compound	system	theory	remark	elastic constant C44 [GPa]	elastic constant C55 [GPa]	elastic constant C66 [GPa]
HfO2, polar orthorhombic phase (Pca21)	single-domain (111) epitaxial film at +1% in-plane biaxial strain, 1 ∥ long axis, 3 ∥ polarization defined relative to the fluorite phase	GGA-PBEsol	not checked against measurements	89	85	127
HfO2 (Pca2₁) doped with Si at 6.25% of the cation sublattice	coherently strained (111) film, 0% biaxial, disorder represented by one Hf30Si2O64 quasirandom cell, single ferroelectric domain, 1-axis long, 3-axis parallel to the fluorite-referenced polarization	GGA-PBEsol	not checked against measurements	83	49	99
polar orthorhombic (Pca21) Hf0.5Zr0.5O2 with Al on 6.25% of the cation sites and compensating vacancies on 1.56% of the O sites	stress-free, one quasi-random Hf15Zr15Al2O63 cell, single domain, axis 1 the long one and 3 along the polarization as counted from fluorite	DFT-LDA	not checked against measurements	70	63	109
polar orthorhombic (Pca21) Hf0.5Zr0.5O2 with Cd on 6.25% of the cation sites and compensating vacancies on 3.12% of the O sites	stress-free, one quasi-random Hf15Zr15Cd2O62 cell, single domain, axis 1 the long one and 3 along the polarization as counted from fluorite	GGA-PBEsol	not checked against measurements	75	74	104
polar o-Hf0.5Zr0.5O2 with 3.12% of the cations replaced by Ca and 1.56% of the O sites left vacant as compensation	coherently strained (111) film, +1% biaxial, disorder represented by one Zr16Hf15CaO63 quasirandom cell, single ferroelectric domain, 1-axis long, 3-axis parallel to the fluorite-referenced polarization	r²SCAN	not checked against measurements	82	72	108
polar o-Hf0.5Zr0.5O2 with 3.12% of the cations replaced by Mg and 1.56% of the O sites left vacant as compensation	coherently strained (001) film, -1% biaxial, disorder represented by one Zr16Hf15MgO63 quasirandom cell, single ferroelectric domain, 1-axis long, 3-axis parallel to the fluorite-referenced polarization	DFT-LDA	not checked against measurements	85	93	132
ZrO2, polar orthorhombic phase (Pca21)	single-domain (111) epitaxial film at -3% in-plane biaxial strain, 1 ∥ long axis, 3 ∥ polarization defined relative to the fluorite phase	DFT-LDA	not checked against measurements	91	105	143
polar o-HfO2 with 3.12% of the cations replaced by Ca and 1.56% of the O sites left vacant as compensation	coherently strained (001) film, +1% biaxial, disorder represented by one Hf31CaO63 quasirandom cell, single ferroelectric domain, 1-axis long, 3-axis parallel to the fluorite-referenced polarization	r2SCAN+rVV10	not checked against measurements	91	83	119
polar o-ZrO2 with 3.12% of the cations replaced by Mg and 1.56% of the O sites left vacant as compensation	coherently strained (111) film, -3% biaxial, disorder represented by one Zr31MgO63 quasirandom cell, single ferroelectric domain, 1-axis long, 3-axis parallel to the fluorite-referenced polarization	GGA-PBEsol	not checked against measurements	78	83	116
polar o-ZrO2 with 12.5% of the cations replaced by Cr and 3.12% of the O sites left vacant as compensation	no applied stress, random alloy modelled by one Zr28Cr4O62 SQS, single-domain, axis convention: 1 the longest axis, 3 parallel to P on the fluorite-referenced branch	DFT-LDA	not checked against measurements	71	69	97
ZrO2 (Pca2₁) doped with Ti at 6.25% of the cation sublattice	coherently strained (111) film, +2% biaxial, disorder represented by one Zr30Ti2O64 quasirandom cell, single ferroelectric domain, 1-axis long, 3-axis parallel to the fluorite-referenced polarization	r2SCAN+rVV10	not checked against measurements	77	52	96
Sc,Cl-codoped polar orthorhombic ZrO2 (Pca2₁) with Sc on 3.12% of cation sites and Cl on 1.56% of anion sites	no applied stress, random alloy modelled by one Zr31ScO63Cl SQS, single-domain, axis convention: 1 the longest axis, 3 parallel to P on the fluorite-referenced branch	r²SCAN	not checked against measurements	83	80	117
polar orthorhombic (Pca21) HfO2 with Mg on 3.12% of the cation sites and compensating vacancies on 1.56% of the O sites	(001) film at +2% biaxial strain, one quasi-random Hf31MgO63 cell, single domain, axis 1 the long one and 3 along the polarization as counted from fluorite	r²SCAN	not checked against measurements	83	58	100
HfO2 (Pca2₁) doped with Ti at 12.5% of the cation sublattice	coherently strained (111) film, 0% biaxial, disorder represented by one Hf28Ti4O64 quasirandom cell, single ferroelectric domain, 1-axis long, 3-axis parallel to the fluorite-referenced polarization	r2SCAN+rVV10	not checked against measurements	93	87	134
Ca,W-codoped polar orthorhombic Hf0.5Zr0.5O2 (Pca2₁) with 6.25% Ca and 6.25% W on the cation sites	no applied stress, random alloy modelled by one Hf14Zr14Ca2W2O64 SQS, single-domain, axis convention: 1 the longest axis, 3 parallel to P on the fluorite-referenced branch	DFT-LDA	not checked against measurements	85	89	126
polar o-Hf0.5Zr0.5O2 with 3.12% of the cations replaced by Be and 1.56% of the O sites left vacant as compensation	no applied stress, random alloy modelled by one Zr16Hf15BeO63 SQS, single-domain, axis convention: 1 the longest axis, 3 parallel to P on the fluorite-referenced branch	r2SCAN+rVV10	not checked against measurements	86	81	117
polar orthorhombic (Pca21) ZrO2 with Gd on 12.5% of the cation sites and compensating vacancies on 3.12% of the O sites	(001) film at 0% biaxial strain, one quasi-random Zr28Gd4O62 cell, single domain, axis 1 the long one and 3 along the polarization as counted from fluorite	r2SCAN+rVV10	not checked against measurements; a more distorted form of the stress-free polar phase is lower	70	66	97
polar o-ZrO2 with 6.25% of the cations replaced by Sr and 3.12% of the O sites left vacant as compensation	coherently strained (001) film, +2% biaxial, disorder represented by one Zr30Sr2O62 quasirandom cell, single ferroelectric domain, 1-axis long, 3-axis parallel to the fluorite-referenced polarization	r2SCAN+rVV10	not checked against measurements	75	55	78
polar orthorhombic (Pca21) ZrO2 with Mn on 3.12% of the cation sites and compensating vacancies on 1.56% of the O sites	stress-free, one quasi-random Zr31MnO63 cell, single domain, axis 1 the long one and 3 along the polarization as counted from fluorite	HSE	not checked against measurements	83	75	111
Pca21-phase ZrO2 doped with 3.12% Gd and 3.12% Ga (cation-site basis) and containing 1.56% compensating O vacancies (O-site basis)	no applied stress, random alloy modelled by one Zr30GdGaO63 SQS, single-domain, axis convention: 1 the longest axis, 3 parallel to P on the fluorite-referenced branch	r2SCAN+rVV10	not checked against measurements	74	70	109
polar o-phase HfO2 (Pca2_1) doped with Al on 6.25% of cation sites, with 1.56% of the O sites vacant for charge compensation and a further 3.12% vacant uncompensated	no applied stress, random alloy modelled by one Hf30Al2O61 SQS, single-domain, axis convention: 1 the longest axis, 3 parallel to P on the fluorite-referenced branch	GGA-PBEsol	not checked against measurements	79	74	112
Hf0.5Zr0.5O2 (Pca2₁) doped with Sn at 18.8% of the cation sublattice	no applied stress, random alloy modelled by one Hf13Zr13Sn6O64 SQS, single-domain, axis convention: 1 the longest axis, 3 parallel to P on the fluorite-referenced branch	r²SCAN	not checked against measurements	87	55	110
polar o-Hf0.5Zr0.5O2 with 6.25% of the cations replaced by La and 1.56% of the O sites left vacant as compensation	coherently strained (111) film, -2% biaxial, disorder represented by one Hf15Zr15La2O63 quasirandom cell, single ferroelectric domain, 1-axis long, 3-axis parallel to the fluorite-referenced polarization	DFT-LDA	not checked against measurements	88	85	121
ZrO2 (Pca2₁) doped with Ge at 3.12% of the cation sublattice	no applied stress, random alloy modelled by one Zr31GeO64 SQS, single-domain, axis convention: 1 the longest axis, 3 parallel to P on the fluorite-referenced branch	r²SCAN	not checked against measurements	81	72	109